rearranged form of amorphous HfO2 with F, then modified (added HF: 1.7 per nm²), recoil ejection of HfF from the surface, HfF launched outward along the surface normal with 12.23 eV, all its atoms moving at one velocity, 4 Hf-F and 1 Hf-O surface bonds, Hf 1.84 Å below the highest atom, 1.19 nm² cell at 0 K, single run / r2SCAN molecular dynamics (remark: may be off, as the trajectory didn't conserve energy well; a learned potential made the glass) / polar angle of the HfF₄ flight direction upon escape from the surface: 28 deg / in-plane translational energy of HfF₄ on leaving the surface: 0.24 eV / rotation-vibration kinetic energy of the HfF₄ fragment as it breaks free of the surface: 0.76 eV / kinetic energy of the substrate when the HfF₄ group clears the surface: 2.99 eV / max. displacement in the slab as the HfF₄ group gets clear: 3.17 Å